DFT results

crystal	space group	case	theory	cell volume per atom [Å3/atom]
AgAu2Al	#194	-	r2SCAN	18
In5GaAs2Sb4	C2	-	PBEsol	31
Hf2ZrCuN	P4/mmm	-	PET-OMat-S (machine-learned potential)	17
LaH2Br	#166	at 3 GPa	r2SCAN+D3(BJ)-ATM	17
NiCuAl2	#160	-	OFR2	13
Hf2SnSSe5	P3m1	-	rev-vdW-DF2	25
InGa4P2As3	#160	-	HSE06	23
TeCl3	#8	at 2 GPa	r2SCAN+D3(BJ)	27